DFT results

kyawthuite (bismuth antimonate) [No. 15]
functional: r²SCAN
hole Fröhlich polaron binding energy: 249 meV
Fröhlich binding energy for electrons: 141 meV

In4As3P [P-43m]
functional: r²SCAN
hole Fröhlich polaron binding energy: 7 meV
Fröhlich binding energy for electrons: 2 meV

ilmenite-type zinc metastannate [No. 148]
functional: r²SCAN
hole Fröhlich polaron binding energy: 284 meV
Fröhlich binding energy for electrons: 72 meV

InPSSe₃ [No. 1]
functional: r²SCAN
hole Fröhlich polaron binding energy: 27 meV
Fröhlich binding energy for electrons: 30 meV

Ag₂BaS₄Sn [No. 23]
functional: r²SCAN
hole Fröhlich polaron binding energy: 33 meV
Fröhlich binding energy for electrons: 27 meV

Ba₂HfO₆Pd [No. 225]
functional: r²SCAN
hole Fröhlich polaron binding energy: 202 meV
Fröhlich binding energy for electrons: 87 meV

Cd₂SeTe [No. 122]
functional: r²SCAN
hole Fröhlich polaron binding energy: 18 meV
Fröhlich binding energy for electrons: 8 meV

luzonite-type Ga₃InP₄
functional: r²SCAN
hole Fröhlich polaron binding energy: 12 meV
Fröhlich binding energy for electrons: 7 meV

GaIn₃P₄ [No. 215]
functional: r²SCAN
hole Fröhlich polaron binding energy: 13 meV
Fröhlich binding energy for electrons: 5 meV

Al₂O₅Si [No. 58]
functional: r²SCAN
hole Fröhlich polaron binding energy: 531 meV
Fröhlich binding energy for electrons: 183 meV

Si2SeS3 [Cm]
functional: r²SCAN
hole Fröhlich polaron binding energy: 57 meV
Fröhlich binding energy for electrons: 44 meV

magnesium metagermanate ilmenite
functional: r²SCAN
hole Fröhlich polaron binding energy: 431 meV
Fröhlich binding energy for electrons: 129 meV

PZT 50/50 [No. 107]
functional: r²SCAN
hole Fröhlich polaron binding energy: 112 meV
Fröhlich binding energy for electrons: 164 meV

yttrium tantalate [No. 14]
functional: r²SCAN
hole Fröhlich polaron binding energy: 342 meV
Fröhlich binding energy for electrons: 272 meV

AlN₂Sc [No. 26]
functional: r²SCAN
hole Fröhlich polaron binding energy: 131 meV
Fröhlich binding energy for electrons: 169 meV

CdOPrSb [No. 129]
functional: r²SCAN
hole Fröhlich polaron binding energy: 31 meV
Fröhlich binding energy for electrons: 48 meV

perovskite lanthanum rhodate
functional: r²SCAN
hole Fröhlich polaron binding energy: 61 meV
Fröhlich binding energy for electrons: 76 meV

SrBiO3 [P21/c]
functional: r²SCAN
hole Fröhlich polaron binding energy: 108 meV
Fröhlich binding energy for electrons: 58 meV

Ge₂LiN₃ [No. 36]
functional: r²SCAN
hole Fröhlich polaron binding energy: 172 meV
Fröhlich binding energy for electrons: 61 meV

Ir₂S₄Zn [No. 227]
functional: r²SCAN
hole Fröhlich polaron binding energy: 6 meV
Fröhlich binding energy for electrons: 3 meV

Zn4TeSe3 [P-43m]
functional: r²SCAN
hole Fröhlich polaron binding energy: 22 meV
Fröhlich binding energy for electrons: 10 meV

Sn3GeTe4 [R3m]
functional: r²SCAN
hole Fröhlich polaron binding energy: 3 meV
Fröhlich binding energy for electrons: 4 meV

scheelite-type calcium tungstate
functional: r²SCAN
hole Fröhlich polaron binding energy: 292 meV
Fröhlich binding energy for electrons: 322 meV

rutile germanium dioxide [No. 136]
functional: r²SCAN
hole Fröhlich polaron binding energy: 216 meV
Fröhlich binding energy for electrons: 96 meV